Ag2IF·H2O (P21) was studied in r²SCAN+rVV10 and r²SCAN, where its hole-polaron mass m_pol equals 1.9 m_e.
Cu2CdSiTeSe3 (Cm) was studied in r2SCAN, where its hole-polaron mass m_pol equals 0.66 m_e.
TaPtAl (F-43m) was studied in r2SCAN, where its hole-polaron mass m_pol equals 0.30 m_e.
Zn3TeSe2 (Cc) was studied in r²SCAN+rVV10 and r²SCAN, where its hole-polaron mass m_pol equals 0.56 m_e.
Cd3O2S (Cc) was studied in r2SCAN, where its hole-polaron mass m_pol equals 1.2 m_e.
Within r2SCAN, BiMg2AlO6 (R3) is found to have a hole-polaron mass m_pol of 14 m_e.
Within r²SCAN+rVV10 and r²SCAN, SrLa2Te4 (I-42d) is found to have a hole-polaron mass m_pol of 0.93 m_e.